DFT results

Task: estimate the r2SCAN+U result for B-phase VO2.
Answer: dNN(V–O) 1.63 angstrom

Task: estimate the r2SCAN+U result for BaNiTeO6 (space group P312).
Answer: dNN(Ni–O) 1.88 angstrom, dNN(Te–O) 1.93 angstrom and dNN(Ba–O) 2.67 angstrom

Task: estimate the r2SCAN meta-GGA result for Sr2B5O9Cl (space group Pnn2).
Answer: dNN(B–O) 1.35 angstrom, dNN(Sr–O) 2.50 angstrom and dNN(Sr–Cl) 2.96 angstrom

Task: estimate the r2SCAN meta-GGA result for Lu4Hf3O12 (space group P-1).
Answer: dNN(Hf–O) 2.04 angstrom and dNN(Lu–O) 2.17 angstrom

Task: estimate the r2SCAN meta-GGA result for Ca4ZnO5 (space group I4).
Answer: dNN(Zn–O) 2.05 angstrom and dNN(Ca–O) 2.32 angstrom

Q: What does r2SCAN+rVV10 give for TlNdTe2 (space group R-3m)?
A: The dNN(Nd–Te) is 3.18 angstrom and the dNN(Tl–Te) is 3.44 angstrom.

Q: What does r2SCAN+rVV10 give for elpasolite Cs2NaLaCl6 (space group Fm-3m)?
A: The dNN(Na–Cl) is 2.69 angstrom, the dNN(La–Cl) is 2.76 angstrom and the dNN(Cs–Cl) is 3.85 angstrom.

Q: What does r2SCAN meta-GGA give for Sr4Cu2O7 (space group P21/c)?
A: The dNN(Cu–O) is 1.79 angstrom and the dNN(Sr–O) is 2.47 angstrom.

Task: estimate the r2SCAN meta-GGA result for HfPdAs (space group P-62m).
Answer: dNN(Pd–As) 2.49 angstrom and dNN(Hf–As) 2.70 angstrom

Task: estimate the r2SCAN meta-GGA result for K3NaMo2O8 (space group C2/c).
Answer: dNN(Mo–O) 1.76 angstrom, dNN(Na–O) 2.38 angstrom and dNN(K–O) 2.57 angstrom

Q: What does r2SCAN+rVV10 give for RbMnP (space group P4/nmm)?
A: The dNN(Mn–P) is 2.50 angstrom and the dNN(Rb–P) is 3.37 angstrom.

Task: estimate the r2SCAN+rVV10 result for Rb2AgBr3 (space group Pnma).
Answer: dNN(Ag–Br) 2.69 angstrom and dNN(Rb–Br) 3.36 angstrom

Task: estimate the r2SCAN+U result for Mn3O2(BO3) (space group Pbam).
Answer: dNN(B–O) 1.38 angstrom and dNN(Mn–O) 1.96 angstrom

Task: estimate the r2SCAN meta-GGA result for RbGd3F10 (space group P63mc).
Answer: dNN(Gd–F) 2.24 angstrom and dNN(Rb–F) 2.83 angstrom

Task: estimate the r2SCAN meta-GGA result for Ta3S5 (space group P1).
Answer: dNN(Ta–S) 2.36 angstrom

Q: What does r2SCAN+rVV10 give for K2AgTaS4 (space group Fddd)?
A: The dNN(Ta–S) is 2.29 angstrom, the dNN(Ag–S) is 2.55 angstrom and the dNN(K–S) is 3.31 angstrom.

Task: estimate the r2SCAN+U result for TiV2O6 (space group Cm).
Answer: dNN(V–O) 1.68 angstrom and dNN(Ti–O) 1.81 angstrom

Task: estimate the r2SCAN meta-GGA result for Sc2C (space group P-3m1).
Answer: dNN(Sc–C) 2.28 angstrom

Task: estimate the r2SCAN+U result for Magnéli phase V9O17.
Answer: dNN(V–O) 1.70 angstrom

Q: What does r2SCAN+U give for kagome-staircase Ni3V2O8?
A: The dNN(V–O) is 1.70 angstrom and the dNN(Ni–O) is 2.01 angstrom.

Task: estimate the r2SCAN meta-GGA result for α-BaZn2As2 (space group Pnma).
Answer: dNN(Zn–As) 2.50 angstrom and dNN(Ba–As) 3.28 angstrom

Q: What does r2SCAN meta-GGA give for Tl2PaF7 (space group C2/c)?
A: The dNN(Pa–F) is 2.17 angstrom and the dNN(Tl–F) is 2.74 angstrom.

Q: What does r2SCAN meta-GGA give for AgGa5Se4S4 (space group P-42m)?
A: The dNN(Ga–S) is 2.30 angstrom, the dNN(Ga–Se) is 2.37 angstrom and the dNN(Ag–Se) is 2.63 angstrom.

Q: What does r2SCAN+rVV10 give for Ba2BiAlSe5 (space group Cmc21)?
A: The dNN(Al–Se) is 2.35 angstrom, the dNN(Bi–Se) is 2.73 angstrom and the dNN(Ba–Se) is 3.24 angstrom.